reaction Ni(Me-amd)2* → Ni(Me-amd)* + Me-amd* on Ni(111), Me-amd: N,N'-dimethylacetamidinate by RPBE//rev-vdW-DF2 (remark: this method puts whole depositions too far uphill) -> energy of reaction with all species adsorbed separately -0.67 eV
otherwise adsorbate-free Si(001)(2×1) whose topmost atomic layer is Ge, reaction C3H7* → H* + C3H6(g) (β-hydride elimination; the group's β H atom goes to a surface Ge atom that is two bonds from its site) at the two atoms of one dimer (Ge-C3H7 and Ge-H), calculated in a cell of 2.36 square nanometers by rev-vdW-DF2//r2SCAN+rVV10 (remark: not checked against measurements; a state with two lone dangling bonds may have a lower, spin-polarized form) -> energy of the separated products relative to the initial state 1.94 eV, surface reaction energy before desorption of the gaseous product 1.06 eV, desorption energy of the gas-phase product 0.89 eV
Mo(C6H6)2(NH3)_ads → Mo(C6H6)2_ads + NH3_ads on Mo2N(001) (β phase, Mo/N surface termination) by optB88-vdW//rev-vdW-DF2 (remark: this method puts whole depositions too far uphill; an adsorbate's ring lies on the surface, and has nearly left its metal; an adsorbed state has a lower form, perhaps behind a barrier; the program warned about an electronic state) -> energy of reaction with all species adsorbed separately 2.17 eV
α-quartz SiO2(0001) with 9.7 geminal silanols per nm², etch step (*O)2Si(OH)2 + HF(g) + NH3(g) → (*O)2SiF(OH) + H2O(g) + NH3(g) (HF replacing OH, with NH3 as the proton's relay), 1.44 nm² cell by r2SCAN+rVV10 (remark: not checked against measurements) -> ΔEr from isolated reactants to desorbed products -0.12 eV, ΔE_rxn (separated reactants → adsorbed products, before desorption) -0.91 eV, total desorption energy of both gaseous products 0.79 eV
Si(100)-(2×1) passivated with one F per dimer atom (two per dimer), etch step (*Si)2SiF2 + Br(g) → (*Si)SiBrF2 + *Si• (Br• breaking the Si-Si back bond; once the site has reacted with 1 F2), simulation cell with a 1.18 nm² cross-section parallel to the surface by HSE06-D3(BJ)//r2SCAN+rVV10 with a ωB97M-V cluster correction (remark: not checked against measurements; the path was followed in a higher electronic state; without the halogen atom's spin-orbit coupling) -> ΔE from the separated reactants to the product -1.31 eV
CH3OH* → CH3O* + H* on Cp-precovered Ru(0001) (1.3 Cp/nm²), 1.59 nm² of surface per periodic cell by rev-vdW-DF2 (remark: not checked against measurements) -> energy of reaction with all species adsorbed separately -0.68 eV
the reaction CH3Cl* → CH3* + Cl* on Al-terminated NiAl(100) by rev-vdW-DF2 (remark: not checked against measurements) -> energy of reaction with all species adsorbed separately -2.64 eV
CH2CH(ads) → C2H2(ads) + H(ads) on HfSi(210) (Si termination, b < c < a setting) by rev-vdW-DF2 (remark: not checked against measurements) -> energy of reaction with all species adsorbed separately 0.24 eV
elementary step RuF5* + AlH3* → AlH3F* + RuF4* on Al/Ru-terminated RuAl(110) by optB88-vdW//rev-vdW-DF2 (remark: this method puts whole depositions too far uphill) -> energy of reaction with all species adsorbed separately -1.63 eV
amorphous Al2SiO5, reaction Si-O + H2 → Si-H + H-O of one molecule with one Si-O bond, at one 1.64 Å bond picked as typical, with the attacked Si bonded to 4 O, and the leaving O to 1 Si and 2 Al at angles of 128° and 132° to the bond by rev-vdW-DF2 on r2SCAN+rVV10 geometries (remark: the same calculation in r2SCAN+rVV10 missed its lab check on reaction energies; a learned potential made the glass; other bonds change too; the search is unsure in glasses with a metal) -> ΔEr with respect to the isolated gas molecule and the empty glass host (exothermic if < 0) 1.43 eV
the reaction Ti(N(CH3)2)3Cp(NH)* → Ti(HN(CH3)2)(N(CH3)2)2CpN* on N/Ti-terminated TiN(100) by RPBE//rev-vdW-DF2 (remark: this method puts whole depositions too far uphill) -> energy of reaction with all species adsorbed separately -0.73 eV
adsorbate-free anatase TiO2(001), etch step *TiF2 + HF(g) → *TiF2-F + H (on 1 F) (HF splitting its H-F bond; once the site has reacted with 2 HF), simulation cell with a 1.28 nm² cross-section parallel to the surface by RPBE//r2SCAN+rVV10 (remark: not checked against measurements; other bonds change too; the product isn't quite the equation's; the surface is metastable, as it has a lower form) -> ΔE from the separated reactants to the product -0.27 eV
Si36O75H6 model of amorphous SiO2 with a 1:6 OH-to-Si ratio, reaction Si-OH + H2S → Si-SH + H2O of one molecule with one Si-OH bond, attack at Si in 4-fold O coordination, leaving O attached to 1 H and 1 Si with a bond angle of 119°, at one 1.61 Å bond selected for a low-energy TS by PBE0-D3(BJ) on r2SCAN+rVV10 geometries (remark: the same calculation in r2SCAN+rVV10 missed its lab check on reaction energies; the glass is a bond-switching model) -> E(reacted glass) + E(gas-phase by-product) − E(pristine glass) − E(gas-phase reactant) 0.49 eV
CH2CC* → CHCC* + H* on Al/Cu-terminated η2-CuAl(001) (axes b < c < a) by r2SCAN+rVV10//rev-vdW-DF2 (remark: not checked against measurements) -> energy of reaction with all species adsorbed separately 0.63 eV
Langmuir–Hinshelwood step acac(a) + N2H4(a) → Hacac(a) + NH2NH(a) over Pt(111), Hacac: acetylacetone (enol), acac: acetylacetonate by RPBE//rev-vdW-DF2 (remark: not checked against measurements) -> energy of reaction with all species adsorbed separately 0.07 eV
amorphous SrTiO3, reaction Ti-O + NH3 → Ti-NH2 + H-O of one molecule with one Ti-O bond, at one 1.98 Å bond picked for a low transition state and for a low product, with the attacked Ti bonded to 5 O, and the leaving O to 3 Ti and 1 Sr at angles of 96°, 107° and 156° to the bond by r2SCAN+rVV10 (remark: this method missed its lab check on reaction energies; a learned potential made the glass; other bonds change too; the search is unsure in glasses with a metal; the attacked bond doesn't fully break) -> ΔEr with respect to the isolated gas molecule and the empty glass host (exothermic if < 0) -0.09 eV
the reaction H2O2* → OOH* + H* on Ir(111) precovered with 1.9 (EtCp) per nm², 1.61 nm² cell by r2SCAN+rVV10//rev-vdW-DF2 (remark: not checked against measurements; an adsorbed state may be short-lived) -> energy of reaction with all species adsorbed separately -0.06 eV
elementary step cyclo[CH(SiCl3)CHCHCHCH]* → cyclo[CH(SiCl2)CHCHCHCH]* + Cl* on C54-type TiSi2(131) with mixed Si/Ti termination (lattice setting a < b < c) by rev-vdW-DF2 (remark: not checked against measurements) -> energy of reaction with all species adsorbed separately -2.09 eV
otherwise H-covered Ge(111), reaction Br* + H* → HBr(g) (recombinative desorption) at two neighbouring top atoms (Ge-Br and Sn-H), 1.25 nm² cell by RPBE//r2SCAN+rVV10 (remark: not checked against measurements) -> E_rxn to fully separated products 1.36 eV
the reaction SiCl2F2* → SiClF2* + Cl* on Si-terminated Mo5Si3(110) by r2SCAN+rVV10//rev-vdW-DF2 (remark: not checked against measurements) -> energy of reaction with all species adsorbed separately -1.41 eV
cleavage of CH3CHCH2* into CH3CHCH* and H* on the Al/Cu-terminated (101) surface of θ-phase CuAl2 by optB88-vdW//rev-vdW-DF2 (remark: not checked against measurements) -> energy of reaction with all species adsorbed separately -0.17 eV
non-crystalline Ta2O5 with 4.7 surface OH per nm², reaction O-Ti(NMe2)3* + H2O → O-Ti(NMe2)2(OH)* + HNMe2 (co-reactant's ligand exchange; following O-H* + Ti(NMe2)4 → O-Ti(NMe2)3* + HNMe2; the grafted Ti is bonded to two O and one OH of the surface), cell cross-section 1.27 nm² parallel to the surface by ωB97M-V//r2SCAN+rVV10 (remark: not checked against measurements; one patch of a glass that a learned potential made; other bonds change too) -> reaction energy after desorption of the gaseous product, relative to the separated reactants -0.36 eV, ΔE_rxn from the separated reactants to the adsorbed products, prior to desorption -1.05 eV, desorption energy of the gaseous product 0.69 eV
ZnSnO3 (amorphous), reaction Sn-O + H2 → Sn-H + H-O of one molecule with one Sn-O bond, reaction at one typical 2.18 Å bond, where the attacked Sn has 6 O ligands and the departing O binds 1 Zn and 2 Sn at 96° and 118° to that bond by r2SCAN+rVV10 (remark: this method missed its lab check on reaction energies; a learned potential made the glass; the search is unsure in glasses with a metal; reducing the cations instead may be far more favourable; the molecule falls apart with no barrier) -> ΔEr with respect to the isolated gas molecule and the empty glass host (exothermic if < 0) 1.22 eV
CH2C(O)CHCO* + O* → CHC(O)CHCO* + OH* on Rh(100) by r2SCAN+rVV10//rev-vdW-DF2 (remark: not checked against measurements) -> energy of reaction with all species adsorbed separately 0.41 eV
fluorinated rutile SnO2(110) surface with F coverage of 9.3 nm⁻², ligand transfer F* + AlCl2(CH3) → Cl* + AlFCl(CH3), which hands Cl to a top Sn atom (originally bonded to 5 O and 1 F), simulation cell with a 1.29 nm² cross-section parallel to the surface by rev-vdW-DF2//r2SCAN+rVV10 (remark: not checked against measurements; sensitive to the slab's thickness; the product has a lower form) -> ΔEr from isolated reactants to desorbed products 1.13 eV, product desorption energy 2.67 eV
the reaction Zr(N(CH3)2)3(Cp)* → Zr(CH3NCH2)(N(CH3)2)2(Cp)* + H* on Si-terminated ZrSi2(021) (axes c < a < b) by rev-vdW-DF2 (remark: this method puts whole depositions too far uphill) -> energy of reaction with all species adsorbed separately -1.14 eV
β-Si3N4(0001) facet functionalized with F at 6.0/nm² and NH at 6.0/nm², etch step (*N)2(*NH)SiF + Cl(g) → (*N)2SiClF + *NH• (Cl• breaking the Si-N back bond (to *NH), from the Si side), simulation cell with a 1.50 nm² cross-section parallel to the surface by RPBE//r2SCAN+rVV10 (remark: not checked against measurements; other bonds change too; without the halogen atom's spin-orbit coupling) -> ΔE from the separated reactants to the product 3.83 eV
reaction Si3H8* + F* → SiH3SiH2SiH2* + HF* on Si-terminated PtSi(011) (axes b < a < c) precovered with 5.1 F per nm², 1.58 nm² of surface per periodic cell by RPBE//rev-vdW-DF2 (remark: not checked against measurements; it may split as it lands; the surface itself rearranges) -> energy of reaction with all species adsorbed separately 0.50 eV
GeS2 (amorphous), reaction S-S + NH3 → S-NH2 + H-S of one molecule with one S-S bond, at one 2.05 Å bond picked for a low transition state and for a low product, with the attacked S bonded to 1 S and 1 Ge, and the leaving S to 1 S and 1 Ge at an angle of 104° to the bond by r2SCAN+rVV10 (remark: this method missed its lab check on reaction energies; a learned potential made the glass; other bonds change too) -> ΔEr with respect to the isolated gas molecule and the empty glass host (exothermic if < 0) -0.44 eV
reaction CCC* → C2* + C* on Al-terminated D023-ZrAl3(110) by optB88-vdW//rev-vdW-DF2 (remark: not checked against measurements) -> energy of reaction with all species adsorbed separately 1.35 eV
reaction TaH2Cp2* → TaHCp2* + H* on N-terminated ε-TaN(10-11) by r2SCAN+rVV10//rev-vdW-DF2 (remark: this method puts whole depositions too far uphill; an adsorbate's ring lies on the surface, and has nearly left its metal) -> energy of reaction with all species adsorbed separately -0.67 eV
ZrSiO4 (amorphous), reaction Zr-O + NH3 → Zr-NH2 + H-O of one molecule with one Zr-O bond, reaction at one typical 2.24 Å bond, where the attacked Zr has 6 O ligands and the departing O binds 1 Si and 2 Zr at 106° and 129° to that bond by PBE0-D3(BJ) on r2SCAN+rVV10 geometries (remark: the same calculation in r2SCAN+rVV10 missed its lab check on reaction energies; a learned potential made the glass; other bonds change too; the search is unsure in glasses with a metal; the attacked bond doesn't fully break) -> ΔEr with respect to the isolated gas molecule and the empty glass host (exothermic if < 0) 1.16 eV